DFT results

Within HSE06, monoclinic CdAlSiN3 (P2_1) is found to have a mean bond length between the Cd site and its 5 nearest neighbours of 2.392 Å.